[HSE06] Ce1 Rb2 Te3 (space group #12): calculated band gap = 1.5 eV
[GW (G0W0@r2SCAN)] ordered Sr₀.₂Ca₀.₈O (space group #12): calculated band gap = 6.3 eV
[HSE06] Ge2 O7 Sc1 Y1 (space group #5): calculated band gap = 6.0 eV
[HSE06] Mn1 S4 Se2 Ta2 (space group #9): calculated band gap = 0.0 eV
[r2SCAN] Ca2Rh6B (space group Fm-3m): calculated band gap = 0.0 eV
[HSE06] C₄H₁₀N₈O₆ (space group #2): calculated band gap = 2.9 eV
[HSE06] Mn2 Se4 Tl1 (space group #10): calculated band gap = 0.0 eV
[r2SCAN] Cu1 La2 Sn3 (space group #8): calculated band gap = 0.0 eV
[HSE06] La3Pd3Te4 (space group I-43d): calculated band gap = 0.0 eV
[HSE06] ordered Zr₀.₅Ti₀.₅F₃ (space group #166): calculated band gap = 1.9 eV
[HSE06] Ba5 O14 V5 (space group #1): calculated band gap = 0.8 eV
[GW (G0W0@r2SCAN)] yttrium trifluoride (YF₃) (space group #176): calculated band gap = 12.6 eV